crystal  symmetry  case  observed  theory  remark  result
chalcopyrite ZnSnAs2  I-42d  -  electronic permittivity = 13 (in the basal plane)  r2SCAN meta-GGA  -  clamped-ion permittivity ε∞ computed with the r2SCAN functional 13.69
NaNdW2O8  I-4  -  -  PBE0  4f levels left out  electronic band gap at the PBE0 level 6.34 eV
Ti4Co7Ge6  Im-3m  -  -  r2SCAN meta-GGA  -  crystallographic density Dx 7.83 g/cc; energy above the convex hull of competing phases 30 meV/atom; cohesive energy 4.84 eV per atom; total DOS at the Fermi energy 0.49 per eV per atom
Nb4SiC3 MAX phase  -  -  -  r2SCAN meta-GGA  -  enthalpy of formation -0.61 eV per atom
double perovskite Ca2NiWO6  -  double counting: following, kelvin: 600  -  r²SCAN+DMFT at 600 K, paramagnetic  -  paramagnetic DMFT band gap 3.4 eV; largest PM-state long-lived site magnetic moment along one axis calculated with DMFT 1.86 μ_B; largest unscreened (instantaneous) local moment along one axis within DMFT 1.90 μ_B
zirconium pentatelluride (ZrTe5)  Cmcm  -  Young's modulus = 110 GPa (orthorhombic, single crystal, 298 K, approximate value, flexural, vibrating reed)  r²SCAN+D4  -  shear elastic modulus 11 GPa; modulus of elasticity in tension 29 GPa
Ag3Hg2In3Te8  P-4  -  -  r2SCAN meta-GGA  -  a-axis lattice thermal conductivity at 300 K (r2SCAN, phonon BTE) 0.90 W/m·K; κL along b at 300 K (r2SCAN, phonon BTE) 0.90 W/m·K; κL,c(300 K) from DFT (r2SCAN) + phonon BTE 0.76 W/m·K; MFP below which phonons contribute 50% of κ_lat at 300 K (r²SCAN, BTE) 73.3 nm; direction-averaged phonon thermal conductivity of the isotopically pure crystal at 300 K from the Boltzmann transport equation with r2SCAN 0.85 W/m·K; fractional four-phonon contribution to the inverse lifetime of heat-carrying phonons at 300 K from Boltzmann transport theory at the r2SCAN level 32.1 %
tantalum(V) nitride (Ta3N5)  Cmcm  -  -  HSE06 hybrid DFT  -  aa component of the lattice thermal conductivity tensor at 300 K (phonon Boltzmann equation, DFT-HSE06) 17.88 W/m·K; BTE-calculated LTC along the b axis at 300 K using HSE06 11.69 W/m·K; lattice thermal conductivity along the c axis at 300 K (BTE, HSE06) 14.76 W/m·K; MFP below which phonons contribute 50% of κ_lat at 300 K (HSE06, BTE) 79.2 nm; orientation-averaged phonon thermal conductivity at 300 K excluding phonon-isotope scattering (BTE with the HSE06 hybrid functional) 14.78 W/m·K; Γ_4ph/Γ_total of heat-carrying modes (300 K, BTE, HSE06) 5.0 %
Fe8Co  I4/mmm  (100) facet  -  r2SCAN meta-GGA  -  vacuum work function 3.72 eV
Pd2SeS  P4_2  -  -  r²SCAN+rVV10  -  shear elastic modulus 28 GPa; modulus of elasticity in tension 78 GPa
CoGa2O4  Fd-3m  temperature: 300, mass of: Ga, mass: 52.0  -  Boltzmann equation in r²SCAN+U, with Ga's mass set to 52  without scattering by spins  Tr(κph)/3 at T = 300 K from the phonon Boltzmann equation at the r2SCAN+U level, with one atomic species assigned a different mass 24.67 W/m·K; phonon thermal conductivity κph in the best heat-conducting direction at 300 K with the mass of one atomic species altered (Boltzmann transport, r2SCAN with a Hubbard U correction) 24.67 W/m·K; lowest directional κL at 300 K (r2SCAN+U, phonon BTE, one element's mass altered) 24.67 W/m·K; ratio of highest to lowest directional lattice thermal conductivity at 300 K from the Boltzmann transport equation with r2SCAN+U and a modified atomic mass for one element 1.00; average isotopically pure lattice thermal conductivity at 300 K (BTE, r2SCAN+U, atomic mass of one element modified) 24.78 W/m·K; a-axis lattice thermal conductivity at 300 K (BTE, r2SCAN+U, atomic mass of one element modified) 24.67 W/m·K
Hf3ZrO  C2/m  -  -  r2SCAN meta-GGA  -  compression modulus 140 GPa
V3WAl2C2  P3m1  -  -  r2SCAN meta-GGA  -  shear elastic modulus 138 GPa; modulus of elasticity in tension 336 GPa
Mg2CdZn2Se5  Imm2  -  -  DD-RSH-CAM with spin-orbit coupling  -  theoretical DD-RSH-CAM direct–fundamental gap difference Eg,dir − Eg 0.00 eV
Rb2VO3  Cmce  temperature: 300  -  Boltzmann equation in r²SCAN+U  -  average phonon linewidth-to-frequency ratio at 300 K from the Boltzmann transport equation with r2SCAN+U 5.63 %; relative contribution of phonon coherences to the lattice thermal conductivity at 300 K (BTE, r2SCAN+U) 17.86 %
ZrNb3C4  R-3m  -  -  r2SCAN meta-GGA  -  r2SCAN resistivity of a square wire of width 8 nm at 300 K, including any spin-orbit correction 49.1 uOhm cm; r2SCAN Drude scattering time τ of electrons at 300 K, including any SOC correction 4.5 fs; Ziman resistivity ρe-ph at T = 77 K (r²SCAN plus SOC correction, if any) 4.16 uOhm cm; plasma frequency (r2SCAN, with any SOC correction) 5.60 eV; phonon-limited TCR at 300 K (r2SCAN, including any SOC correction) 0.414 % per K; r2SCAN electrical resistivity anisotropy ratio (max/min, including any SOC correction) 1.02
SrV4S8  R3m  -  -  r2SCAN meta-GGA  -  1/α at 30.4 nm (TDDFT) 65.0 nm; 1/α at 58.4 nm (TDDFT) 12.3 nm; 30.4 nm reflectivity calculated with time-dependent DFT 0.20 %; 58.4 nm reflectivity calculated with time-dependent DFT 14.2 %
spinel tin nitride  -  (211) facet  -  r2SCAN meta-GGA  -  E_surf 1.75 J/m2
VIrBe4  F-43m  -  -  r2SCAN meta-GGA  -  theoretical Eg 0.00 eV
Zr4BN2  C2/m  -  -  r2SCAN meta-GGA  -  net magnetization 0.00 Bohr magnetons per atom
Ti2CdC  P6_3/mmc  -  -  r2SCAN meta-GGA  -  second-highest principal plasma energy divided by the highest 1; solar-weighted absorptance of a planar surface 48 %; daylight transmittance at a film thickness of 200 nm 0.00 %; −ε1/ε2 at 555 nm 0.00; R(555 nm) 40 %; polarization contrast in reflectance at 555 nm 4 points
Pr2MgGe3  Pnma  -  -  r2SCAN meta-GGA  -  enthalpy of formation -0.77 eV per atom
InAl2N3  Cmc2_1  -  -  r²SCAN with independent particles and HSE06's gap, where absorption reaches 1 per μm  -  photon energy at which the absorption coefficient reaches 1 μm⁻¹ 3.76 eV
AgZnGaTe3  Cm  -  -  r2SCAN meta-GGA  -  crystallographic density Dx 5.77 g/cc; energy above the convex hull of competing phases 16 meV/atom; cohesive energy 2.73 eV per atom